Formula; Symmetry; System; Method; Remark; Result
ordered Si₀.₃₁₂₅Ge₀.₆₈₇₅; #156; -; LDA; -; formation energy 0.03 eV atom⁻¹
ordered Ge₀.₂₅Si₀.₇₅; #187; biaxially strained by -0.75% in the (112̄0) plane; PBEsol; doubtful: the gap is so narrow that the bands may be crossed or inverted; computed E_g^dir 0.561 eV